Simulation summary

Task: estimate the DFT (r2SCAN) result for orthorhombic Sc12Ni5Pb (No. 71).
Answer: mass density 4.84 g/cm³, ΔE vs. competing phases -17 meV per atom, atomization energy per atom 4.52 eV atom⁻¹ and DOS at the Fermi level 0.89 per eV per atom

Q: What does DFT (r2SCAN) give for cubic Gd3Ni6In2 (No. 229)?
A: The mass density is 9.15 g/cm³, the ΔE vs. competing phases is 74 meV per atom, the atomization energy per atom is 4.42 eV atom⁻¹ and the DOS at the Fermi level is 0.44 per eV per atom.

Task: estimate the DFT (r2SCAN) result for cubic Ti6Ir7Al16 (No. 225).
Answer: mass density 7.78 g/cm³, ΔE vs. competing phases 33 meV per atom, atomization energy per atom 5.51 eV atom⁻¹ and DOS at the Fermi level 0.57 per eV per atom

Task: estimate the DFT (r2SCAN) result for orthorhombic Y3ZrN4 (No. 65).
Answer: mass density 6.21 g/cm³, ΔE vs. competing phases 6 meV per atom, atomization energy per atom 6.62 eV atom⁻¹ and DOS at the Fermi level 0.15 per eV per atom

Task: estimate the DFT (r2SCAN) result for rhombohedral Ce3YAu8In4 (No. 166).
Answer: mass density 11.91 g/cm³, ΔE vs. competing phases 1 meV per atom, atomization energy per atom 4.05 eV atom⁻¹ and DOS at the Fermi level 0.53 per eV per atom

Q: What does r2SCAN+rVV10 give for orthorhombic TlCuHfS3 (No. 63)?
A: The mass density is 7.18 g/cm³, the ΔE vs. competing phases is -73 meV per atom and the atomization energy per atom is 4.90 eV atom⁻¹.

Task: estimate the hybrid DFT (HSE06) result for In7OsV8O32 (C2/m).
Answer: mass density 4.92 g/cm³ and ΔE vs. competing phases 16 meV per atom

Task: estimate the DFT (PBEsol) result for Hf2MnIr (Fm-3m).
Answer: mass density 15.58 g/cm³, ΔE vs. competing phases -3 meV per atom and DOS at the Fermi level 0.19 per eV per atom